Computed values

Task: estimate the rev-vdW-DF2 result for the reaction MoF6* → MoF5* + F* on Mo(321) precovered with 10.8 F per nm² (1.11 nm² cell).
Answer: r(Mo···F) of the scissile bond in the transition structure 2.76 Å, ν$_{imag}$ of the transition state (magnitude, slab frozen) 32 1/cm, net Bader charge of the adsorbate at the transition state -0.97 e and zero-point energy correction to the forward activation energy 0.00 eV

Task: estimate the rev-vdW-DF2 result for the reaction MoF5* + SiH3* → MoF4* + SiH3F* on Si-terminated Mo5Si3(110).
Answer: r(Mo···F) of the scissile bond in the transition structure 2.84 Å, r(F···Si) of the newly forming bond in the transition structure 2.97 Å, ν$_{imag}$ of the transition state (magnitude, slab frozen) 45 1/cm, net Bader charge of the adsorbate at the transition state -1.88 e and zero-point energy correction to the forward activation energy -0.08 eV

Task: estimate the rev-vdW-DF2 result for the reaction MoF$_5$* → MoF$_4$* + F* on Si-terminated Mo$_3$Si(110) precovered with 5.9 CH$_3$ per nm² (surface cell area 1.35 nm²) (remark: the surface itself rearranges; the layer rearranges into a higher form than its reference, and a lower one may exist; further bonds break past the saddle).
Answer: r(Mo···F) of the scissile bond in the transition structure 2.68 Å, ν$_{imag}$ of the transition state (magnitude, slab frozen) 86 1/cm, net Bader charge of the adsorbate at the transition state -2.10 e and zero-point energy correction to the forward activation energy -0.02 eV